Calculated properties

Q: What does hybrid DFT (HSE06) give for HgCd$_3$Te$_4$ [Pmm2]?
A: The volume per atom is 35.3 Å³/atom.

Task: estimate the optPBE-vdW result for KLiTa2O6 [Fm-3m].
Answer: Hill-averaged shear modulus G$_H$ 114.9 GPa, Young's modulus (Voigt–Reuss–Hill average) 287.6 GPa, highest Γ-point phonon frequency of the simulation cell 930.1 1/cm, Poisson's ratio (Hill) 0.252, polycrystalline P-wave velocity 7.281 km s⁻¹ and S-wave velocity of the polycrystalline material 4.193 km s⁻¹

Q: What does DFT (PBEsol) give for AlGaSSe$_2$ [Cc] ((001) in-plane biaxial strain of -1.5%) (remark: without LO-TO splitting)?
A: The highest-frequency Γ mode without LO–TO splitting is 474 1/cm.

Q: What does WC give for Cd$_2$SrCs$_2$S$_4$ [C2/m]?
A: The hole effective mass (harmonic mean over directions) is 0.846 m_0.

Task: estimate the PET-OMat-S (machine-learned potential) result for Sn$_2$CdPbSe$_4$ [C2/m].
Answer: lowest optical phonon frequency at Γ (imaginary shown as negative) 25.31 1/cm

Q: What does SCAN give for Si3GeS4Se4 [Imm2]?
A: The m$_e$* is 0.33 m_0.

Task: estimate the r²SCAN+rVV10 result for P$_8$SeS$_3$ [Cm].
Answer: computed electronic band gap 0.53 eV

Task: estimate the DFT (r2SCAN) result for BaCa4Mg [P4/mmm].
Answer: mass per unit volume 2.081 g/cm^3, nearest-neighbor distance averaged over all atoms 3.714 Å, a 4.029 Å, lattice parameter c 15.82 Å and ⟨d$_{NN}$⟩ (Ba site, 12-fold coordination) 4.212 Å